{"formula": "gas-phase dissociative electron attachment e⁻ + AlMe2(OEt) → AlMe2 + OEt⁻", "xc": "B2GP-PLYP-D3(BJ)//ωB97X-D3(BJ)", "remark": "not checked against measurements", "E_th (thermochemical, 0 K) [eV]": 3.39}
{"formula": "heavily bismuth-doped 3C-SiC (F-43m) with 1.56% silicon-site substitution (7.6×10²⁰ cm⁻³)", "case": "neutral dopants on a regular lattice, r2SCAN cell of the dopant-free crystal, SOC off", "xc": "HSE06 on r²SCAN geometries", "remark": "not checked against measurements", "ε_F − ε_c for the undoped host with a jellium background at matched electron concentration [eV]": 0.436}